compound  space group  theory  ΔE_mix vs. P-62m K3B2Ta3O12 and P-62m K3B2Nb3O12 [meV per atom]
K3B2Ta2NbO12  #38  DFT (PBEsol)  0.052